According to r²SCAN, an O atom (bonded to 1 Ga and 2 Zn; 3.91 Å from the defect) at interstitial H (charge -1; as a hydroxyl; nearest metals Zn at 2.6 Å, Zn at 2.6 Å, In at 2.7 Å, Ga at 2.8 Å and Ga at 3.1 Å) in low-density a-InGaZnO4 (ρ = 4.75 g/cm³) (remark: such values missed their lab check; a learned potential made the glass; metals trap two of the electrons, and in HSE06 such forms are almost never as stable as charge +1) has a ¹⁷O quadrupolar coupling constant C_Q of 4.41 MHz and an electric field gradient asymmetry parameter of 0.71. According to HSE06 on r2SCAN geometries, an O atom (bonded to 1 In, 2 Ga and 1 Zn; 2.65 Å from the defect) at interstitial H (charge -1; as H on metal; nearest metals Zn at 1.6 Å, In at 2.1 Å, Ga at 2.7 Å, Zn at 2.8 Å and In at 3.2 Å) in In-Ga-Zn oxide (amorphous, 2:1:1 metal atomic ratio) (remark: such values missed their lab check; a learned potential made the glass; usually not the lowest form at this charge; the sign means little, as η is near 1) has a ¹⁷O quadrupolar coupling constant C_Q of -3.42 MHz. According to LAK on r2SCAN geometries, an O atom (bonded to 3 In; 3.40 Å from the defect) at an O vacancy holding two H (charge +2; as one H on metal and a hydroxyl; the missing O was bonded to 4 In; nearest metals In at 2.1 Å, In at 2.3 Å, In at 2.6 Å, In at 2.6 Å and In at 3.3 Å) in In-Ga-Zn oxide (amorphous, 4:2:3 metal atomic ratio) (remark: such values missed their lab check; a learned potential made the glass) has a ¹⁷O quadrupolar coupling constant C_Q of 3.95 MHz. At the r²SCAN level, an O atom (bonded to 3 Ga; 3.66 Å from the defect) at interstitial H (charge +1; as a hydroxyl; nearest metals Ga at 2.4 Å, Ga at 2.6 Å, Ga at 2.6 Å, Ga at 3.1 Å and Ga at 3.4 Å) in Ga2O3 in the amorphous state (remark: such values missed their lab check; a learned potential made the glass; includes a lasting rearrangement of the glass) shows a ¹⁷O quadrupolar coupling constant C_Q of 5.73 MHz and an electric field gradient asymmetry parameter of 0.09. According to LAK on r2SCAN geometries, an O atom (bonded to 3 In and 1 Zn at 2.13 to 2.22 Å) in In-Ga-Zn oxide (amorphous, 3:1:2 metal atomic ratio) (defect-free, quenched sample 7) (remark: such values missed their lab check; a learned potential made the glass) has a ¹⁷O quadrupolar coupling constant C_Q of 3.89 MHz. According to r²SCAN, an O atom (bonded to 2 Ga and 1 Zn; 3.85 Å from the defect) at an O vacancy holding two H (charge +2; as one H on metal and a hydroxyl; the missing O was bonded to 2 Ga and 1 Zn; nearest metals Ga at 1.7 Å, Ga at 2.1 Å, Zn at 2.2 Å, Zn at 3.3 Å and Zn at 3.5 Å) in amorphous Ga-Zn-O with Ga:Zn = 1:1 (remark: such values missed their lab check; a learned potential made the glass) has a ¹⁷O quadrupolar coupling constant C_Q of 5.01 MHz and an electric field gradient asymmetry parameter of 0.35. According to HSE06 on r2SCAN geometries, an O atom (bonded to 4 In; 2.88 Å from the defect) at an O vacancy holding one H (charge +1; as H on metal; the missing O was bonded to 3 In and 1 Ga; nearest metals Ga at 1.7 Å, In at 2.3 Å, In at 2.6 Å, In at 2.7 Å and In at 3.3 Å) in In-Ga-Zn oxide (amorphous, 3:1:1 metal atomic ratio) (remark: such values missed their lab check; a learned potential made the glass) has a ¹⁷O quadrupolar coupling constant C_Q of 3.63 MHz. According to r²SCAN, an O atom (bonded to 1 In, 2 Ga and 1 Zn; to 1 In and 2 Ga without the defect; 2.07 Å from the defect) at interstitial H (charge -1; as a hydroxyl; nearest metals Zn at 2.3 Å, In at 2.5 Å, Zn at 2.5 Å, In at 2.6 Å and Ga at 2.7 Å) in In-Ga-Zn oxide (amorphous, 2:1:2 metal atomic ratio) (remark: such values missed their lab check; a learned potential made the glass; it may ionize in a larger cell; metals trap two of the electrons, and in HSE06 such forms are almost never as stable as charge +1; includes a lasting rearrangement of the glass) has a ¹⁷O quadrupolar coupling constant C_Q of 4.14 MHz and an electric field gradient asymmetry parameter of 0.57. At the LAK on r2SCAN geometries level, an O atom (bonded to 2 Ga and 1 Zn; 2.86 Å from the defect) at an O vacancy holding two H (charge +2; as one H on metal and a hydroxyl; the missing O was bonded to 1 In, 1 Ga and 1 Zn; nearest metals Ga at 2.1 Å, Zn at 2.5 Å, In at 2.7 Å, Zn at 3.3 Å and Ga at 3.5 Å) in In-Ga-Zn oxide (amorphous, 1:3:6 metal atomic ratio) (remark: such values missed their lab check; a learned potential made the glass) shows a ¹⁷O quadrupolar coupling constant C_Q of 4.56 MHz. According to LAK on r2SCAN geometries, an O atom (neighbours Ga at 1.85 Å (which has 4 O), Zn at 1.99 Å (4 O), Zn at 2.04 Å (4 O), Zn at 2.22 Å (4 O); 2.37 Å from the defect) at interstitial H (charge -1; as H on metal; nearest metals Zn at 1.7 Å, In at 1.9 Å, Zn at 2.3 Å, Zn at 2.9 Å and Ga at 3.1 Å) in In-Ga-Zn oxide (amorphous, 1:1:2 metal atomic ratio) (remark: such values missed their lab check; a learned potential made the glass; usually not the lowest form at this charge; includes a lasting rearrangement of the glass) has a ¹⁷O quadrupolar coupling constant C_Q of -3.36 MHz and an electric field gradient asymmetry parameter of 0.67. According to HSE06 on r2SCAN geometries, an O atom (bonded to 2 In and 1 Ga; 3.24 Å from the defect) at an O vacancy holding two H (charge 0; as two H on metals; the missing O was bonded to 1 In and 2 Ga; nearest metals Ga at 1.8 Å, In at 2.1 Å, Ga at 2.5 Å, Zn at 3.3 Å and Ga at 3.4 Å) in In-Ga-Zn oxide (amorphous, 2:3:1 metal atomic ratio) (remark: such values missed their lab check; a learned potential made the glass) has a ¹⁷O quadrupolar coupling constant C_Q of 5.60 MHz. According to HSE06 on r2SCAN geometries, an O atom (of a hydroxyl; neighbours Zn at 2.08 Å (which has 4 O), Zn at 2.08 Å (4 O), Zn at 2.23 Å (4 O); H at 0.971 Å; 0.97 Å from the defect) at interstitial H (charge +1; as a hydroxyl; nearest metals Zn at 2.5 Å, Zn at 2.6 Å, Zn at 2.6 Å, Zn at 2.7 Å and Zn at 2.7 Å) in amorphous In-Zn oxide (In:Zn = 1:1) (remark: such values missed their lab check; a learned potential made the glass; the structure isn't a minimum in HSE06; includes a lasting rearrangement of the glass) has a ¹⁷O quadrupolar coupling constant C_Q of -5.73 MHz and an electric field gradient asymmetry parameter of 0.38. At the r²SCAN level, an O atom (bonded to 2 In and 2 Zn; 2.83 Å from the defect) at an O vacancy (charge +2; the missing O was bonded to 2 In and 1 Zn; nearest metals Zn at 2.1 Å, In at 2.4 Å, In at 2.4 Å, Zn at 3.0 Å and In at 3.3 Å) in In-Ga-Zn oxide (amorphous, 5:1:6 metal atomic ratio) (remark: such values missed their lab check; a learned potential made the glass; includes a lasting rearrangement of the glass) shows a ¹⁷O quadrupolar coupling constant C_Q of -2.75 MHz and an electric field gradient asymmetry parameter of 0.69. According to r²SCAN, an O atom (bonded to 1 In and 2 Ga at 1.86 to 2.22 Å) in In-Ga-Zn oxide (amorphous, 1:3:2 metal atomic ratio) (defect-free, quenched sample 4) (remark: such values missed their lab check; a learned potential made the glass) has a ¹⁷O quadrupolar coupling constant C_Q of 5.68 MHz and an electric field gradient asymmetry parameter of 0.66. At the LAK on r2SCAN geometries level, an O atom (bonded to 3 In; 3.27 Å from the defect) at interstitial H (charge -1; as H on metal; nearest metals In at 2.0 Å, In at 2.1 Å, In at 2.3 Å, Zn at 2.8 Å and Ga at 3.4 Å) in amorphous In-Ga-Zn oxide (In:Ga:Zn = 5:1:3) (remark: such values missed their lab check; a learned potential made the glass; usually not the lowest form at this charge) shows a ¹⁷O quadrupolar coupling constant C_Q of 4.53 MHz. According to LAK on r2SCAN geometries, an O atom (bonded to 4 In at 2.17 to 2.28 Å) in In-Ga-Zn oxide (amorphous, 10:1:1 metal atomic ratio) (defect-free, quenched sample 1) (remark: such values missed their lab check; a learned potential made the glass) has a ¹⁷O quadrupolar coupling constant C_Q of -1.19 MHz.